Calculated properties

## model SiOCH: methylated a-SiO₂, 2.8 Si-CH₃ nm⁻², 1.4 OH nm⁻², reaction O-H* + Ru(cymene)(chd) → O-Ru(chd)(cymene·H)* (Ru(cymene)(chd) = (1,3-cyclohexadiene)(p-cymene)ruthenium), 1.45 nm² cell, gas at 10 Pa
transition-state theory on optB88-vdW//r2SCAN+rVV10 results
remark: r2SCAN+rVV10 missed its lab check on sticking probabilities; a lower path may exist; one patch of a glass that a learned potential made; the product can fall back, so it assumes a further step that takes 1 s; the slab may have a lower form; with estimated vibrations
log10 of the net rate per site in s⁻¹, ignoring competing reactions (150 °C): -11.2
log10 of the net rate per site in s⁻¹, ignoring competing reactions (250 °C): -12.2
log10 of the net rate per site in s⁻¹, ignoring competing reactions (350 °C): -12.9
log10 of the net rate per site in s⁻¹, ignoring competing reactions (450 °C): -13.3